bare Co(0001) surface, reaction Ru(EtCp)2 → Ru(EtCp)* + EtCp* (Ru(EtCp)2 = bis(ethylcyclopentadienyl)ruthenium) at a full inhibitor layer of butylphosphonic acid (bound by BuPO3H2 → PC4H10O3* + ½ H2; 5.4 per nm²), less one molecule per cell,, supercell area 1.47 nm², p_gas = 10 Pa
functional: transition-state theory on rev-vdW-DF2//r²SCAN+rVV10
remark: not checked against measurements; a surface atom is drawn up, over an unknown barrier; from a constrained structure, not a true saddle; with estimated vibrations
log10 k_fwd (k_fwd in s⁻¹, adsorbed reactant) at 250 °C: -39.7

β-Si3N4(0001) terminated with 6.0 Cl/nm² and 6.0 NH/nm², tetrakis(ethylmethylamido)hafnium adsorbed, surface cell area 1.50 nm²
functional: transition-state theory on r²SCAN+rVV10
remark: not checked against measurements
log10 of the molecular desorption rate constant in s⁻¹ at 150 °C: 12.0

TiN(100) (clean surface), tricarbonyl(1,3-cyclohexadiene)ruthenium adsorbed on a full inhibitor layer of 3-hexyne (bound by hexyne → C6H9* + ½ H2; 2.8 per nm²), surface cell area 1.78 nm²
functional: transition-state theory on r²SCAN+rVV10
remark: not checked against measurements; with estimated vibrations
log10 of the molecular desorption rate constant in s⁻¹ at 150 °C: 12.6

α-cristobalite SiO2(101) with 4.9 NH2 per nm², reaction Ru(tmm)(CO)3 → Ru(tmm)(CO)2* + CO (Ru(tmm)(CO)3 = tricarbonyl(trimethylenemethane)ruthenium), 1.63 nm² cell
functional: rev-vdW-DF2//r²SCAN+rVV10
remark: r2SCAN+rVV10 missed its lab check on barriers; a lower path may exist; the slab has a lower form; the surface is metastable, as it has a lower form
ΔE‡ (from the adsorbed state): 1.57 eV
TS energy relative to separated reactants: 1.10 eV

a-HfO2 slab with 6.7 surface OH per nm², inhibitor layer of (dimethylamino)dimethyl(3,3,3-trifluoropropyl)silane (bound by SiMe2(C2H4CF3)(NMe2) + H* → SiC5H10F3* + C2H7N), surface cell area 1.19 nm²
functional: HSE06-D3(BJ)//r²SCAN+rVV10
remark: r2SCAN+rVV10 missed its lab check on layers' densities and losses; one patch of a glass that a learned potential made
full-layer coverage, until sites run out or further molecules gain over 0.5 eV less than the first: 1.7 molecules per nm²

bare Ru(0001) surface, reaction HfCl4 → HfCl3* + Cl* at a full inhibitor layer of butylsilane (bound by SiH3(nBu) → SiC4H10* + H2; 6.3 per nm²), less one molecule per cell,, supercell area 1.57 nm², p_gas = 10 Pa
functional: transition-state theory on r²SCAN+rVV10
remark: not checked against measurements; from a constrained structure, not a true saddle; the inhibitors move aside, over an unknown barrier; the reference layer relaxed to a lower form; the top may be a constrained point on the way into the layer; with estimated vibrations
Arrhenius activation energy of the reaction from the adsorbed state at 250 °C: 2.27 eV
lg(A/s⁻¹) for the forward reaction of the adsorbed reactant, T = 250 °C: 12.4
log10 k_fwd (k_fwd in s⁻¹, adsorbed reactant) at 250 °C: -9.5
log10 of the rate constant of the reverse reaction in s⁻¹ at 250 °C: -0.6
log10 of the gross forward rate per site in s⁻¹ at 250 °C, not corrected for the reverse reaction: -19.3

bare Cu(111) surface, reaction [C6H5N]H* + AlEt3 → [C6H5N]AlEt2* + C2H6 (AlEt3 = triethylaluminium) at a full inhibitor layer of aniline (bound by aniline → C6H6N* + ½ H2; 5.4 per nm²), supercell area 1.48 nm², p_gas = 10 Pa
functional: transition-state theory on rev-vdW-DF2//r²SCAN+rVV10
remark: not checked against measurements; a lower path may exist; from a constrained structure, not a true saddle; the final products' energy is unknown; with estimated vibrations
common logarithm of the net per-site reaction rate in s⁻¹ at 150 °C, competition from other reactions ignored: -59.4
common logarithm of the net per-site reaction rate in s⁻¹ at 250 °C, competition from other reactions ignored: -48.4
common logarithm of the net per-site reaction rate in s⁻¹ at 350 °C, competition from other reactions ignored: -40.9

bare W(110), reaction [C5H8N]* + Hf(NMe2)4 → NMe2* + [C5H8N]Hf(NMe2)3* (Hf(NMe2)4 = tetrakis(dimethylamido)hafnium) at a full inhibitor layer of pentanenitrile (bound by BuCN → C5H8N* + ½ H2; 2.7 per nm²), 1.48 nm² cell
functional: rev-vdW-DF2//r²SCAN+rVV10
remark: not checked against measurements
reaction energy from the separated reactants to the adsorbed products: 0.50 eV